[DFT-LDA] As6BiK3Se12 [P-3, No. 147], neutral H interstitial defect, calculated in a cell of 44 atoms: total spin moment m_s of the cell = 1 μB, maximum atom-resolved spin moment = 0.343 μB
[DFT (PBEsol)] Ca2InO6Os [P21/c, No. 14], neutral O-site vacancy (next to 1 Ca, 1 In and 1 Os), calculated in a cell of 40 atoms (remark: not the ground state): total spin moment m_s of the cell = 12 μB, maximum atom-resolved spin moment = 1.497 μB
[r2SCAN+D3(BJ)-ATM] Sc2S3 [Fddd], Cu substituting for Sc (site 2 of 2), 1 in 16 (remark: doubtful: the moment doesn't fit the electron count, so bands are partly filled on this k-mesh): total spin moment m_s of the cell = 1.5 μB, maximum atom-resolved spin moment = 0.501 μB
[mTASK] GeS2 [P42/nmc, No. 137], Re incorporated on the Ge sublattice, 1 out of 8: total spin moment m_s of the cell = 0.998 μB, maximum atom-resolved spin moment = 0.704 μB
[DFT-LDA] ordered Ge1.5Si1.5N4 [P-6, No. 174], neutral F interstitial defect, calculated in a cell of 28 atoms (remark: doubtful): total spin moment m_s of the cell = 0.052 μB, maximum atom-resolved spin moment = 0.011 μB
[rMS-RPBEl] Cd3Mg2S4Te [R3m, No. 160], neutral Mg-site vacancy (next to 1 S and 3 Te), calculated in a cell of 40 atoms (remark: doubtful): total spin moment m_s of the cell = 0.222 μB, maximum atom-resolved spin moment = 0.045 μB
[mTASK] scheelite GeO4Zr, Co incorporated on the Zr sublattice, with 25% cobalt: total spin moment m_s of the cell = 4.998 μB, maximum atom-resolved spin moment = 3.234 μB
[HSE06 hybrid DFT] FeMgO6Sn2 [R3, No. 146], neutral Sn-site vacancy (site 1 of 2), calculated in a cell of 40 atoms: total spin moment m_s of the cell = 20 μB, maximum atom-resolved spin moment = 4.157 μB
[r2SCAN+rVV10] Sr2H3B5O11 [C2], F substituting for O (site 6 of 6), 1 in 22: total spin moment m_s of the cell = 1 μB
[DFT (PBEsol)] orthorhombic CaO3Zr [Pnma, No. 62], Au incorporated on the Zr sublattice, 1 out of 8 (remark: doubtful): total spin moment m_s of the cell = 0.111 μB, maximum atom-resolved spin moment = 0.044 μB
[r2SCAN meta-GGA] chalcopyrite AgAlS2 [I-42d], Ni substituting for Al, 1 in 10: total spin moment m_s of the cell = 3 μB, maximum atom-resolved spin moment = 1.506 μB
[DFT (PBEsol)] HgSe3Zn2 [P3m1, No. 156], Fe incorporated on the Zn sublattice (site 4 of 4), 1 out of 12 (remark: doubtful: the moment doesn't fit the electron count, so bands are partly filled on this k-mesh): total spin moment m_s of the cell = 4.222 μB, maximum atom-resolved spin moment = 3.233 μB
[mBEEF] Sr3CaIrO6 [R-3c], Cl substituting for O, 1 in 24: total spin moment m_s of the cell = 3 μB, maximum atom-resolved spin moment = 0.628 μB
[DFT (PBEsol)] KBaSb [F-43m], Si substituting for Sb, 1 in 8: total spin moment m_s of the cell = 1 μB, maximum atom-resolved spin moment = 0.473 μB
[r2SCAN meta-GGA] Cu3Nb2O8 [P-1, No. 2], Ru incorporated on the Cu sublattice (site 1 of 2), 1 out of 6 (remark: not the ground state): total spin moment m_s of the cell = 5 μB, maximum atom-resolved spin moment = 1.100 μB
[BEEF-vdW] Co3Fe [R-3m, No. 166], neutral Fe-site vacancy, calculated in a cell of 36 atoms (remark: doubtful): total spin moment m_s of the cell = 64.59 μB
[PBEsol+D3] Al7PSb6 [I-4m2, No. 119], Zn incorporated on the Al sublattice (site 1 of 4), 1 out of 14 (remark: doubtful): total spin moment m_s of the cell = 0.247 μB, maximum atom-resolved spin moment = 0.027 μB
[DD-r2SCANH] Ba2ZnO3 [C2/c], Ru substituting for Zn, 1 in 4 (remark: doubtful: a missing or small moment may come from starting with too little spin, or none): total spin moment m_s of the cell = 2 μB, maximum atom-resolved spin moment = 1.558 μB
[r2SCAN meta-GGA] NiO5Ti2 [Cmcm, No. 63], N incorporated on the O sublattice (next to 1 Ni and 3 Ti), 1 out of 30: total spin moment m_s of the cell = 11 μB, maximum atom-resolved spin moment = 1.651 μB
[DFT (PBEsol)] Bi2Li4Sr [R-3m, No. 166], neutral Bi-site vacancy, calculated in a cell of 49 atoms (remark: doubtful): total spin moment m_s of the cell = 0.247 μB, maximum atom-resolved spin moment = 0.007 μB
[DFT (PBEsol)] LaNaO6Ti2 [Pmn21, No. 31], neutral O-site vacancy (site 2 of 4), calculated in a cell of 40 atoms (remark: doubtful: the moment doesn't fit the electron count, so bands are partly filled on this k-mesh): total spin moment m_s of the cell = 1.482 μB, maximum atom-resolved spin moment = 0.101 μB
[r2SCAN meta-GGA] Cd7S3SeTe3 [R3m], neutral Cd vacancy (site 7 of 7), 42-atom cell (remark: doubtful: the moment doesn't fit the electron count, so bands are partly filled on this k-mesh): total spin moment m_s of the cell = 0.638 μB, maximum atom-resolved spin moment = 0.220 μB
[DFT (PBEsol)] Al4MgO8Zn [R3m, No. 160], neutral Zn-site vacancy, calculated in a cell of 56 atoms: total spin moment m_s of the cell = 2.001 μB, maximum atom-resolved spin moment = 0.186 μB
[r2SCAN+rVV10] InNbO4 [P2/c], Te substituting for In, 1 in 4: total spin moment m_s of the cell = 1 μB, maximum atom-resolved spin moment = 0.182 μB